First-principles data

Within r2SCAN molecular dynamics, one impact of a neutral 14.3 eV Xe atom on clean Pt(111) surface (incidence angle 45° from the surface normal, impact parameters 1.53 and 1.54 Å to two top-layer Pt atoms, slab at 0 K) (remark: one trajectory, not a mean) is found to have a greatest depth of the Xe (below the host's highest atom, negative above it) of -1.66 Å, a closest approach of the projectile to any Pt atom of 2.07 Å and a greatest recoil energy of any of the slab's Pt atoms of 2.77 eV.